Within GGA-PBEsol, triclinic Cu8Te3SeS4 (space group P1) is found to have an average distance from Se to its 4 nearest neighbors of 2.388 angstrom.